Calculated properties

AlGeSi6 (No. 146) by DFT-PBEsol => ρ 2.973 g/cm3, mean nearest-neighbour (NN) spacing 2.373 Å, unit cell dimension a 9.652 Å, unit cell dimension c 5.569 Å, ⟨d⟩ from the Al site to its 5 NNs 2.590 Å
BeMg4SSe4 (No. 160) by DFT-r2SCAN => ρ 3.182 g/cm3, mean nearest-neighbour (NN) spacing 2.433 Å, unit cell dimension a 4.045 Å, unit cell dimension c 50.18 Å, ⟨d⟩ from the Mg site to its 4 NNs 2.519 Å
HgSb2Te2Cl2 (No. 12) by DFT-r2SCAN => ρ 5.806 g/cm3, mean nearest-neighbour (NN) spacing 2.949 Å, unit cell dimension a 15.02 Å, unit-cell edge length b 4.147 Å, unit cell dimension c 7.316 Å, β (conventional cell) 104.8 deg
Ba4AsP11 (No. 1) by DFT-HSE06 => ρ 3.919 g/cm3, mean nearest-neighbour (NN) spacing 2.459 Å, unit cell dimension a 6.542 Å, unit-cell edge length b 7.875 Å, unit cell dimension c 8.224 Å, average nearest-neighbor distance around P (CN = 2) 2.200 Å
Rb4ZnP2 (No. 166) by DFT-r2SCAN => ρ 2.896 g/cm3, mean nearest-neighbour (NN) spacing 2.919 Å, unit cell dimension a 5.895 Å, unit cell dimension c 26.82 Å, ⟨d⟩ from the Zn site to its 2 NNs 2.198 Å
PdSn2 (No. 225), [001] axis strained uniaxially by -1.5% by DFT-r2SCAN => ρ 8.423 g/cm3, mean nearest-neighbour (NN) spacing 2.803 Å, minimum distance from Sn to its nearest neighbors 2.803 Å, maximum first-shell Sn–neighbour separation r_max 2.803 Å, average strain perpendicular to the loading direction 0.626 %
Ta2AgCu5 (No. 123) by DFT-r2SCAN => ρ 11.99 g/cm3, mean nearest-neighbour (NN) spacing 2.589 Å, unit cell dimension a 4.260 Å, unit cell dimension c 6.010 Å, ⟨d⟩ from the Cu site to its 12 NNs 2.728 Å
BaSrCa2O2Te2 (No. 156) by DFT-HSE06 => ρ 4.159 g/cm3, mean nearest-neighbour (NN) spacing 2.480 Å, unit cell dimension a 4.422 Å, unit cell dimension c 13.96 Å, ⟨d⟩ from the Te site to its 3 NNs 2.998 Å
Pt10CuNi (No. 44) by DFT-PBEsol => ρ 19.75 g/cm3, mean nearest-neighbour (NN) spacing 2.703 Å, unit cell dimension a 8.149 Å, unit-cell edge length b 9.111 Å, unit cell dimension c 4.696 Å, average nearest-neighbor distance around Ni (CN = 12) 2.733 Å
Ge3Pb11 (No. 160) by DFT-r2SCAN => ρ 7.882 g/cm3, mean nearest-neighbour (NN) spacing 2.839 Å, unit cell dimension a 4.701 Å, unit cell dimension c 82.47 Å, ⟨d⟩ from the Pb site to its 4 NNs 2.931 Å
CsK3Au2BiSb (No. 6) by DFT-r2SCAN => ρ 5.459 g/cm3, mean nearest-neighbour (NN) spacing 3.129 Å, unit cell dimension a 6.414 Å, unit-cell edge length b 6.864 Å, unit cell dimension c 7.121 Å, β (conventional cell) 108.9 deg
Ag2ZnSiS2Se2 (No. 42) by DFT-r2SCAN => ρ 4.921 g/cm3, mean nearest-neighbour (NN) spacing 2.311 Å, unit cell dimension a 7.535 Å, unit-cell edge length b 7.776 Å, unit cell dimension c 12.24 Å, ⟨d⟩ from the Si site to its 4 NNs 2.219 Å
SrYAu2Ga2 (No. 164) by DFT-r2SCAN => ρ 8.576 g/cm3, mean nearest-neighbour (NN) spacing 2.848 Å, unit cell dimension a 4.579 Å, unit cell dimension c 7.568 Å, ⟨d⟩ from the Ga site to its 3 NNs 2.644 Å
PtCu3 (Pm-3m), +3% uniaxial strain along [110] by DFT-r2SCAN => ρ 12.71 g/cm3, mean nearest-neighbour (NN) spacing 2.596 Å, minimum distance from Cu to its nearest neighbors 2.596 Å, maximum first-shell Cu–neighbour separation r_max 2.683 Å, average strain perpendicular to the loading direction -1.049 %
Cu2Ag (No. 129) by DFT-r2SCAN => ρ 9.274 g/cm3, mean nearest-neighbour (NN) spacing 2.491 Å, unit cell dimension a 3.623 Å, unit cell dimension c 6.409 Å, ⟨d⟩ from the Ag site to its 9 NNs 2.710 Å
hexagonal Sc3In (P63/mmc) by DFT-r2SCAN => ρ 4.465 g/cm3, mean nearest-neighbour (NN) spacing 3.174 Å, unit cell dimension a 6.435 Å, unit cell dimension c 5.179 Å, ⟨d⟩ from the Sc site to its 12 NNs 3.204 Å [measured: density 4.38 g/cm³ (hexagonal), a = 6.421, c = 5.183 Å (D0_19)]